When interstitial H next to interstitial O in monoclinic HfO2 [P21/c] (in its lowest form at each charge) is calculated with r2SCAN (remark: the pair may not be bound; one charge would lose its carrier to a band; not checked against measurements), the trap level E_t − E_v (2+/1+) is -0.04 eV, the ∂(ε(+2/+1) − E_VBM)/∂P is -34 meV/GPa and the pressure coefficient of the depth of the (+2/+1) charge transition level below the conduction band edge is 39 meV/GPa.
We ran r2SCAN on substitutional P on the N site in β-Si3N4 (N site, CN = 3 (Si), d_avg = 1.73 Å, M = 0 μB (q = +2), 1 μB (q = +1)) (remark: one charge is never the lowest (negative U); this method missed its lab check) and found that its trap level E_t − E_v (2+/1+) is 0.89 eV and its trap depth E_c − E_t (2+/1+) is 4.09 eV.
When an extra Sn atom in amorphous Si3N4 (mean over cells' lowest sites) is calculated with HSE06 on r²SCAN geometries (remark: not checked against measurements; a learned potential made the glass; the guest binds to a flaw of the glass in some cells; a charge between them is left out, as it didn't stay on the guest), the trap level E_t − E_v (2+/0) is 2.03 eV.
When the O–O complex (O_i–O_i) in bixbyite Y2O3 (energetically preferred configuration in each charge state) is calculated with DD-r²SCAN (remark: not checked against measurements), the trap level E_t − E_v (0/2-) is 2.56 eV, the ∂(ε(0/-2) − E_VBM)/∂P is 11 meV/GPa and the pressure coefficient of the depth of the (0/-2) charge transition level below the conduction band edge is 18 meV/GPa.